DFT results

| Compound | Symmetry | Case | Method | d_max from C to its first coordination shell [Å] | Strain perpendicular to the (001) plane [%] |
|---|---|---|---|---|---|
| PbC2O4 | P-1 | -0.5% biaxial strain in the (001) plane | rev-vdW-DF2 | 1.276 | 0.551 |